{"formula": "CoPd₃", "sg": "Pmmn", "xc": "SevenNet-l3i5 (machine-learned potential)", "formation energy [eV/atom]": 0.05}
{"formula": "Rh₃ReAs₄", "sg": "Pm", "xc": "AM05", "formation energy [eV/atom]": -0.28}
{"formula": "TiNb2Ge2", "sg": "P4/mbm", "xc": "PET-OMat-S (machine-learned potential)", "elastic stiffness c44 [GPa]": 112.2, "VRH Poisson's ratio": 0.260, "aggregate compressional wave velocity VP [km/s]": 6.205, "transverse sound velocity vt of the polycrystalline aggregate [km/s]": 3.533, "θD^el [K]": 457.3}
{"formula": "Mg4TiSnO8", "sg": "P-1", "xc": "MACE-MPA-0 (machine-learned potential)", "shear modulus (VRH average) [GPa]": 60.50, "polycrystalline Young's modulus (Hill) [GPa]": 157.4, "VRH Poisson's ratio": 0.301, "aggregate compressional wave velocity VP [km/s]": 7.591, "transverse sound velocity vt of the polycrystalline aggregate [km/s]": 4.050, "θD^el [K]": 578.9}
{"formula": "ordered Sc₀.₅Al₀.₂₅Ga₀.₂₅N", "sg": "Pm", "case": "at 5 GPa", "xc": "PBEsol", "atomic volume [Å³/atom]": 11.5}
{"formula": "Sc₅Pt₄Si", "sg": "P4/mmm", "xc": "MS-B86bl", "remark": "doubtful", "density of states N(E) averaged over approximately EF ± 0.2 eV [states/eV per atom]": 0.463}
{"formula": "BaBi₂S₄", "sg": "Cmcm", "xc": "r2SCAN", "formation energy [eV/atom]": -1.03}
{"formula": "Ni₅Pt₃", "sg": "I4̄m2", "xc": "optPBE-vdW", "density of states N(E) averaged over approximately EF ± 0.2 eV [states/eV per atom]": 1.670, "spin polarization P close to the Fermi level [%]": -49.83, "max. atomic spin moment ms [μ_B]": 0.709}
{"formula": "ScPd₂Ga₇", "sg": "I4/mmm", "xc": "vdW-DF3-opt1", "density of states N(E) averaged over approximately EF ± 0.2 eV [states/eV per atom]": 0.290}
{"formula": "Mg₂CuAlSe₄", "sg": "I4̄2m", "xc": "PBEsol", "θD^el [K]": 258.2}
{"formula": "TiZrCoSi₂", "sg": "C2/m", "xc": "PBEsol", "formation energy [eV/atom]": -0.92}
{"formula": "TaSn₃S₈", "sg": "P3̄m1", "case": "-1.5% biaxial strain in the (0001) plane", "xc": "OFR2", "calculated bandgap [eV]": 0.00}
{"formula": "K₂LiAg₃V₂O₈", "sg": "P4̄", "case": "+2% biaxial strain in the (001) plane", "xc": "HSE06", "calculated bandgap [eV]": 3.04}
{"formula": "Pb2SnZnTe4", "sg": "Pm", "xc": "PBEsol", "atomic volume [Å³/atom]": 36.1}
{"formula": "MnMoF₆", "sg": "P6₃/mmc", "xc": "r2SCAN", "calculated bandgap [eV]": 0.00}
{"formula": "V₂ZrS₄Te₂", "sg": "P3̄m1", "xc": "PBEsol+DMFT", "maximum PM-phase persistent d-shell moment [μ_B]": 1.168, "maximum instantaneous local moment of a d shell [μ_B]": 2.112, "quasiparticle mass enhancement 1/Z": 2.201}